DFT results

| compound | case | theory | remark | result |
|---|---|---|---|---|
| reaction In(CF3)3(g) + e⁻ → In(CF3)2(g) + CF3⁻(g) | - | ωB97M-V//ωB97X-D3(BJ) | not checked against measurements | thermochemical threshold energy at 0 K 0.70 eV |
| the reaction HF* → F* + H* on Mo(110) precovered with 10.7 F per nm² | 1.12 nm² cell | optB88-vdW//rev-vdW-DF2 | the same calculation in rev-vdW-DF2 missed its lab check on clean surfaces' barriers; the layer has a lower arrangement that the search missed; the layer rearranges into a higher form than its reference, and a lower one may exist | energy of the transition state less that on the clean surface, both relative to the gas 0.19 eV |
| amorphous 2:2:1 indium-gallium-zinc oxide | Ga atom (neighbours O at 1.85, 1.87, 1.87 and 1.88 Å; nearest metal In at 3.17 Å; 3.57 Å from the defect) at interstitial H (charge +1; as a hydroxyl; nearest metals Ga at 2.3 Å, Ga at 2.3 Å, Zn at 2.4 Å, Zn at 2.5 Å and In at 2.6 Å) | r2SCAN meta-GGA | such values missed their lab check; a learned potential made the glass; includes a lasting rearrangement of the glass | quadrupole coupling C_Q of ⁷¹Ga -13.4 MHz; field-gradient asymmetry η 0.64 |
| fluorine substituting for oxygen in amorphous indium gallium zinc oxide (In:Ga:Zn = 1:1:2) | - | r2SCAN meta-GGA | a learned potential made the glass; not checked against measurements; some of its traps are shallow in r2SCAN, and may ionise in a larger cell | standard deviation over sites of the transition level (+1/-1) 0.27 eV |
| the gas-phase reaction Mo(cyclo[CH2CHCHCHCHCHCH])(CO)2 + SiH3OH → MoH(cyclo[CH2CHCHCHCHCHCH])(OSiH3)(CO)2 | second reactant: a molecular model of a lone silanol, in its smallest model; surface modeled: silica | transition-state theory with Eckart tunneling on r2SCAN-D4//ωB97X-D3(BJ) | not checked against measurements | log10 of the rate constant in cm³ molecule⁻¹ s⁻¹ (100 °C, high-pressure limit) -13.0; log10 of the rate constant in cm³ molecule⁻¹ s⁻¹ (200 °C, high-pressure limit) -13.5; log10 of the rate constant in cm³ molecule⁻¹ s⁻¹ (300 °C, high-pressure limit) -13.7; log10 of the rate constant in cm³ molecule⁻¹ s⁻¹ (400 °C, high-pressure limit) -13.9 |
| gas-phase reaction MoOBr4 + H2 → Mo(O)HBr3 + HBr | - | PBE0-D3(BJ) | not checked against measurements | activation enthalpy at 298 K (one step, from separated reactants) 105.2 kJ/mol; activation entropy at 298 K and 1 bar (one step, from separated reactants) -113 J/(mol K) |
| amorphous Cu50Ta50 with one Ta atom replaced by Ru | mean value over the sites sampled | r2SCAN meta-GGA | not checked against measurements; a learned potential made the glass; only 2 sites gave a value | substitution energy (against bulk Ru and bulk Ta) -0.53 eV |
| bcc W(110)/melt-quenched Ta2N/bcc W(110) junction with a Ta2N thickness of about 10 Å | best of 3 small samples by total energy, bottom/middle/top order, close-packed rows ∥ close-packed rows | LAK + Landauer transport | the same calculation in r2SCAN missed its lab check on sharp joins of pure metals; a learned potential made the glass; the film is partly ordered | specific resistance 4.36 fΩ m²; mean electron reflection probability 75.3 %; Landauer conductance per area 0.1729 ×10¹⁵ S/m² |